Calculated properties

| Crystal | Space group | Case | Theory | Remark | Result |
|---|---|---|---|---|---|
| AlB2-type ZrB2 | P6/mmm | r2SCAN structure | HSE06 | - | ρλ along the a axis at constant λ 22.0 ×10⁻¹⁶ Ω m²; product of bulk resistivity and electron mean free path for current along c, with constant mean free path 23.7 ×10⁻¹⁶ Ω m²; ρ0λ from the directionally averaged conductivity in the constant-mean-free-path approximation 22.5 ×10⁻¹⁶ Ω m² |
| amorphous SiO2 with 4.1 OH per nm² | - | reaction O-H* + AlMe2(OiPr) → O-AlMe(OiPr)* + CH4 (first ligand exchange), 1.45 nm² cell | transition-state theory on RPBE//r2SCAN+rVV10 | r2SCAN+rVV10 missed its lab check on barriers; one patch of a glass that a learned potential made; the reference surface relaxed to a lower form | base-10 logarithm of the rate constant (s⁻¹) at 100 °C, with the adsorbed state as the initial state 11.7 |
| gas-phase GeCl3(NSi2H6) fragmentation yielding GeCl3 and NSi2H6 | - | - | r2SCAN-D4//ωB97X-D3(BJ) | not checked against measurements | bond dissociation energy D_0 3.49 eV |
| an O vacancy near the interface of amorphous SiO2 on amorphous InGaZnO4 | - | 1.3 Å into the amorphous SiO2 from interface 2, total charge +1, reaction: among the atoms of Si-H-Si, a step that breaks In-O, Zn-O, Zn-O, O-Si and Si-H and forms In-O, Zn-O, Si-Si and O-H | HISS | one path at one site in one model; an end point may not be fully relaxed; the path dips below its end; the products have a lower arrangement; not checked against measurements | reaction energy ΔEr (EFS − EIS) 3.14 eV |